First-principles data

densified vitreous SiO₂, reaction Si-O + NH3 → Si-NH2 + H-O of one molecule with one Si-O bond, one representative site, d(Si–O) = 1.62 Å, ∠Si–O–Si = 137°, attacked Si bound to 4 O, leaving O to 2 Si / PBE0-D3(BJ) on r²SCAN+rVV10 geometries (remark: the same calculation in r2SCAN+rVV10 missed its lab check on reaction energies; the glass is a bond-switching model; other bonds change too; the attacked bond doesn't fully break) / reaction energy ΔE referenced to the isolated molecule and the bare glass, negative if favorable: 1.45 eV
the reaction Al(CH3)2(Cp)* → Al(CH3)(Cp)* + CH3* on Al-terminated NiAl(100) / RPBE//rev-vdW-DF2 (remark: this method puts whole depositions too far uphill; an adsorbate's ring lies on the surface, and has nearly left its metal) / ΔrE for separately adsorbed species: -0.46 eV
H loss from cyclic CH₂CH₂CH₂CH₂CH* to cyclic CH₂CH₂CH₂CHCH* and adsorbed H on Si-terminated Mo₅Si₃(110) / rev-vdW-DF2 (remark: not checked against measurements) / ΔrE for separately adsorbed species: -0.58 eV
surface reaction HCOOH(ads) → CHOH(ads) + O(ads) on Cp-covered Rh(211) (1.7 Cp nm⁻²), slab cell with a surface area of 1.78 nm² / optB88-vdW//rev-vdW-DF2 (remark: not checked against measurements; the search may have missed a lower arrangement of the layer) / ΔrE for separately adsorbed species: -0.24 eV